Simulation summary

At the PBEsol level, an Mo self-adatom at a close-packed step on Mo(110), Si impurities filling alternate edge positions (remark: the adatom is metastable, as it's lower once it enters or rearranges the surface; the added element's arrangement is assumed) shows an adsorption energy difference between the foot of the step and the terrace (step minus terrace, negative if the step is favored) of -0.456 eV.